The reaction EtOH → OEt* + H* (by O-H scission, opening one of the surface's Si-Si bonds; EtOH = ethanol) on Si(100)-(2×1), with one H on each dimer atom (1.18 nm² cell) was studied in r²SCAN+rVV10 (remark: this method missed its lab check on barriers), where its transition-state energy relative to the adsorbed state equals 1.15 eV and its energy of the transition state with respect to the separated reactants equals 0.82 eV.

The reaction NH3(g) + CH3* → NH2* + CH4(g) (exchange with a surface group; the molecule's H atom bonds to the surface group's C atom, and the rest of the molecule stays on the surface) at a surface In atom on otherwise hydrogen-covered InN(0001) surface (3/4 ML H, with an H-terminated In neighbour, 1.30 nm² supercell) was studied in rev-vdW-DF2//r²SCAN+rVV10 (remark: not checked against measurements), where its forward reaction barrier from the adsorbed state equals 1.36 eV, its ETS − E(separated reactants) equals -0.05 eV and its Ea,rev (from adsorbed products) equals 0.98 eV.

Within ωB97M-V//r²SCAN+rVV10, the reaction C4H12NOSi* + H2O → C4H13NOSi + OH* at a full inhibitor layer of bis(dimethylamino)dimethylsilane (bound by SiMe2(NMe2)2 + H* → SiC4H12N* + C2H7N; 2.3 per nm²) on hydroxylated monoclinic ZrO2 (-111) surface with a bridging OH density of 4.5 nm⁻² (supercell area of 1.33 nm²) (remark: r2SCAN+rVV10 missed its lab check on layers' densities and losses; a higher saddle may lie on the way) is found to have a transition-state energy relative to the adsorbed state of 1.69 eV and an energy of the transition state with respect to the separated reactants of 0.63 eV.

The reaction benzaldehyde → C7H5O* + H* (by C-H scission) on bare Cu(111) slab (supercell area of 0.88 nm²) was studied in rev-vdW-DF2//r²SCAN+rVV10 (remark: r2SCAN+rVV10 missed its lab check on barriers), where its transition-state energy relative to the adsorbed state equals 0.82 eV and its energy of the transition state with respect to the separated reactants equals 0.36 eV.

The reaction O-H* + Ru(dmpd)2 → O-Ru(dmpd)* + Hdmpd (Ru(dmpd)2 = bis(2,4-dimethylpentadienyl)ruthenium) on methylated amorphous SiO2 (a model of SiOCH), with 2.8 Si-CH3 and 1.4 OH per nm² (1.45 nm² cell) was studied in r²SCAN+rVV10 (remark: this method missed its lab check on barriers; one patch of a glass that a learned potential made; the saddle may be that of another motion; the slab may have a lower form), where its transition-state energy relative to the adsorbed state equals 1.35 eV and its energy of the transition state with respect to the separated reactants equals 0.42 eV.

The reaction GeH2(g) + Cl* → GeH2Cl* (insertion in a surface bond) at a surface Ge atom on Cl-covered Ge(111) (1.25 nm² cell) was studied in r²SCAN+rVV10 (remark: not checked against measurements; other bonds change too; the saddle may be that of another motion), where its forward reaction barrier from the adsorbed state equals 0.36 eV, its ETS − E(separated reactants) equals -0.59 eV and its activation energy of the reverse reaction equals 1.77 eV.

Within optB88-vdW//r²SCAN+rVV10, the reaction C4H10O3P* + H2 → BuPO3H2 + H* at a full inhibitor layer of butylphosphonic acid (bound by BuPO3H2 → PC4H10O3* + ½ H2; 5.4 per nm²) on bare W(110) slab (supercell area of 1.48 nm²) (remark: r2SCAN+rVV10 missed its lab check on layers' densities and losses) is found to have a transition-state energy relative to the adsorbed state of 1.41 eV, an energy of the transition state with respect to the separated reactants of 1.49 eV, an adsorbed-product state energy with respect to the isolated reactants of 1.06 eV, an E(separated products) − E(separated reactants) of 2.87 eV, an annealed-surface reaction energy, separated reactants to separated products of 2.64 eV and a desorption energy of the gaseous by-product of 1.81 eV.

Within r²SCAN+rVV10, the reaction Si-C + NH3 → Si-NH2 + H-C of one molecule with one Si-C bond in amorphous SiOCN with 11% H (modelled as Si40O40N18C10H14) (at one 1.98 Å bond picked for a low transition state and for a low product, with the attacked Si bonded to 2 O, 1 N and 1 C, and the leaving C to 2 H and 2 Si at angles of 97°, 109° and 140° to the bond) (remark: barely checked against measurements; the glass is a bond-switching model; other bonds change too; probably about 0.2 eV too low, to judge by coupled cluster on molecules; includes the molecule's move from another atom, where it may react more easily) is found to have a ΔE‡ relative to the molecule's lowest minimum beside the bond of 0.60 eV.

The reaction O-InMe2* + H2O → O-InMe(OH)* + CH4 (co-reactant's ligand exchange; following O-H* + InMe3 → O-InMe2* + CH4; the grafted In is bonded to one O and one OH of the surface) on hydroxylated bixbyite In2O3(111) with 3.4×10¹⁴ cm⁻² bridging OH groups (surface supercell of 1.78 nm²) was studied in r²SCAN+rVV10 (remark: this method missed its lab check on barriers; a higher saddle may lie on the way; the barrier may be largely the molecule's release from another site), where its forward reaction barrier from the adsorbed state equals 1.50 eV, its ETS − E(separated reactants) equals 0.37 eV and its Ea,rev (from adsorbed products) equals 1.55 eV.

The reaction SiH2Cl2(g) → SiHCl2* + H* (dissociative adsorption) at the two atoms of one dimer (bare Si and bare Si) on Si0.25Ge0.75 (001) 2x1, clean, fully strained to Si, in-plane strain −3.0% (surface supercell of 2.36 nm²) was studied in rev-vdW-DF2//r²SCAN+rVV10 (remark: r2SCAN+rVV10 missed its lab check on barriers; one random arrangement of the alloy), where its forward reaction barrier from the adsorbed state equals 0.25 eV, its ETS − E(separated reactants) equals -0.08 eV, its activation energy of the reverse reaction equals 1.97 eV and its overall reaction barrier, maximum energy rise from any state to a subsequent state equals 0.25 eV.

The reaction O-H* + Ru(EtCp)(dmpd) → O-Ru(EtCp)* + Hdmpd (Ru(EtCp)(dmpd) = (2,4-dimethylpentadienyl)(ethylcyclopentadienyl)ruthenium) on non-crystalline Al2O3 with 7.2 surface OH groups per square nanometer (supercell area of 1.11 nm²) was studied in HSE06-D3(BJ)//r²SCAN+rVV10 (remark: r2SCAN+rVV10 missed its lab check on barriers; crowded by its periodic images; one patch of a glass that a learned potential made; the slab has a lower form), where its transition-state energy relative to the adsorbed state equals 1.44 eV and its energy of the transition state with respect to the separated reactants equals 0.07 eV.

The etch step (*N)2(*NH)SiH + H2O(g) → (*N)2SiH(OH)···*NH2 (H2O adding across the Si-N back bond (to *NH)) on (0001)-oriented β-Si3N4 covered by NH2 and NH species at respective areal densities of 6.0 and 6.0 per nm² (in-plane cell area of 1.50 nm²) was studied in RPBE//r²SCAN+rVV10 (remark: r2SCAN+rVV10 missed its lab check on barriers), where its ΔE‡ relative to the adsorbed reactants equals 1.89 eV, its energy of the transition state with respect to the infinitely separated reactants equals 1.74 eV and its reverse barrier height equals 0.73 eV.